Computed values

- Sr2Pd3P3 [Immm], Ba substituting for Sr (next to 6 P and 8 Pd), 1 in 8: DFT-r2SCAN DOS within ~0.4 eV of EF 0.346 states/eV per atom
- Nb4Se3S5 [Cm]: r2SCAN+rVV10 DOS within ~0.4 eV of EF 0.520 states/eV per atom, mixing energy relative to NbSe2 and NbS2 in the P-3m1 structure 0.011 meV/atom
- ZnVAlO4 [Imma], Mn substituting for V, 1 in 4: DFT-r2SCAN DOS within ~0.4 eV of EF 0.169 states/eV per atom, DOS spin polarization near EF 99.99 %, total spin moment ms of the cell 10 μB, maximum site-projected spin moment 3.491 μB
- Rh2InSi [P4/mmm], neutral Rh vacancy, 32-atom cell: OFR2 DOS within ~0.4 eV of EF 0.351 states/eV per atom
- NbMo4SSe9, V_Se^{0} center (site 2 of 5) in a sheet, calculated in a cell of 30 atoms: DFT-PBEsol DOS within ~0.4 eV of EF 0.483 states/eV per atom
- B2 IrAl, As_Ir center, 1 out of 16: BLYP DOS within ~0.4 eV of EF 0.316 states/eV per atom
- Ir3Ge [I4/mcm]: DFT-PBEsol DOS within ~0.4 eV of EF 0.622 states/eV per atom
- AgZnBi [C2/m]: DFT-PBEsol DOS within ~0.4 eV of EF 0.255 states/eV per atom
- Pd6SiSb2 [P31m]: HISS DOS within ~0.4 eV of EF 0.256 states/eV per atom
- Sc6As2Te3Se [P-1], Cl_Te center (site 1 of 2), 1 out of 9: DFT (LDA) DOS within ~0.4 eV of EF 0.543 states/eV per atom
- Bi2Te3-type In2Te3 [R-3m]: HISS DOS within ~0.4 eV of EF 0.190 states/eV per atom
- Pt3Ni [P-6m2], V_Pt^{0} center (next to 3 Ni and 9 Pt), calculated in a cell of 36 atoms: DFT-r2SCAN (remark: doubtful: the cells may be in different spin or electronic states, so their differences needn't come from the stated change) DOS within ~0.4 eV of EF 0.979 states/eV per atom, DOS spin polarization near EF -25.38 %, total spin moment ms of the cell 16 μB, maximum site-projected spin moment 1.203 μB
- Co3Cu3Ni2 [P2/m]: rev-vdW-DF2 DOS within ~0.4 eV of EF 1.166 states/eV per atom, DOS spin polarization near EF -64.39 %, maximum site-projected spin moment 1.619 μB
- GaAl2N2As [P1], Cd_Ga center (site 1 of 2), 1 out of 8: DFT-r2SCAN DOS within ~0.4 eV of EF 0.055 states/eV per atom
- PtAgBi2 [P-3m1]: optB88-vdW DOS within ~0.4 eV of EF 0.381 states/eV per atom
- TaTi5O12 [C2/m], neutral Ti vacancy (site 3 of 3), 36-atom cell: WC DOS within ~0.4 eV of EF 0.332 states/eV per atom